Computed values

When nitrogen substituting for oxygen (NO) (site 2 of 2) in Ca5CoO6 in C2/m, monoclinic (1 out of 18) is calculated with r2SCAN meta-GGA, the lattice constant a is 5.773 Å, the lattice constant b is 10.02 Å, the lattice constant c is 5.758 Å, the mean distance from the doped site to its 6 nearest neighbours is 2.356 Å and the change in volume per atom is 0.686 %.
We ran HSE06 hybrid DFT on a thin film exposing the (010) face of AgAlTe2 (≈9-Å-thick layer, film plane {110} in the underlying cubic frame, outermost Te exchanged for Se) and found that its calculated smallest direct gap is 1.898 eV.
We ran r2SCAN meta-GGA on the (11-20) Y3PtZn2 surface in P-3m1, trigonal (9.8 Å thick film) and found that its surface energy is 1.10 J/m2.
We ran HSE06 hybrid DFT on the (1 0 0) BaGaAlTe4 surface in P4/nbm, tetragonal (16.8 Å thick film) and found that its mean distance to the nearest neighbour is 2.764 Å, its distance between the film's outermost nuclei is 15.83 Å and its shortest distance between two atoms is 2.620 Å.
When barium substituting for yttrium (BaY) in YAlO3 in Pnma, orthorhombic (1 out of 8) is calculated with HISS, the calculated widest gap near the Fermi level is 6.725 eV, the calculated gap between filled and empty levels is 0.361 eV, the net spin moment of the cell is 1 μB and the largest spin moment on one atom is 0.340 μB.
We ran r2SCAN meta-GGA on the (0 1 0) BaCuBiTe3 surface in P2_1/m, monoclinic (8.8 Å thick film) and found that its calculated smallest direct gap is 1.355 eV.
We ran HSE12s on mercury substituting for cadmium (HgCd) (site 5 of 5) in Cd8Se3Te5 in Cm, monoclinic (1 out of 16) and found that its calculated widest gap near the Fermi level is 1.327 eV and its calculated gap between filled and empty levels is 1.327 eV.
We ran HSE06 hybrid DFT on the (11-20) RhAl3S6 surface in R-3, rhombohedral (12.0 Å thick film) and found that its surface energy is 0.66 J/m2.